First-principles data

MoBr₄ + (CH₃)₃CNH₂ → Mo((CH₃)₃CNH)Br₃ + HBr (protonolysis, gas phase) | ωB97X-D3(BJ) | newly formed Mo–N bond distance in product 1 1.86 Å | Mayer bond order of the new Mo-N bond in the first product 1.27 | Hirshfeld partial charge on the Mo atom of the first product 0.54 e | d(H–Br) of the new bond in the second product 1.42 Å | H-Br Mayer BO (bond formed, product 2) 0.99
gas-phase reaction MoH2Cp2 + Si(NH2)4 → MoH(NHSi(NH2)3)Cp2 + H2, second reactant: a molecular model of an amino group; surface modeled: silicon nitride | ωB97X-D3(BJ) | newly formed Mo–N bond distance in product 1 2.09 Å | Mayer bond order of the new Mo-N bond in the first product 0.80 | Hirshfeld partial charge on the Mo atom of the first product 0.49 e | second-product H–H separation for the newly formed bond 0.76 Å | MBO of the newly formed H–H bond in the second product 1.00
the gas-phase protolysis Mo(CH2CHCH2)Cp(CO)2 + (CH3)2NNH2 → Mo(CH3N(CH3)NH)Cp(CO)2 + CH3CHCH2 | ωB97X-D3(BJ) | newly formed Mo–N bond distance in product 1 2.10 Å | Mayer bond order of the new Mo-N bond in the first product 1.28 | Hirshfeld partial charge on the Mo atom of the first product 0.38 e | d(H–C) of the new bond in the second product 1.10 Å | H-C Mayer BO (bond formed, product 2) 0.96
product complex of the gas-phase protolysis Mo(N(CH3)2)4 + CH3CH(CH3)OH → Mo(CH3CH(CH3)O)(N(CH3)2)3 + HN(CH3)2, S = 0 | ωB97X-D3(BJ) | Mo–N distance (bond broken in the reaction) 2.53 Å | MBO of the Mo–N bond that breaks in the reaction 0.23 | H–O distance (bond broken in the reaction) 2.14 Å | MBO of the H–O bond that breaks in the reaction 0.00 | Mo-O bond distance (bond that forms during the reaction) 1.95 Å | Mo-O MBO (bond formed on reaction) 0.81
the second transition state in the aqueous cleavage of the Mo-N bond of MoO2(OH)-NHMoO2OH (a cluster model of the oxidised surface of a nitride of Mo) by HF2⁻, 3 further explicit waters, etchant at 1 mol/L, a path on which the metal first binds the new group; at this point: Mo-N breaks | B3LYP-D4/C-PCM | distance between the central Mo and the leaving N 3.438 Å | modulus of the imaginary frequency ω_i 75 cm-1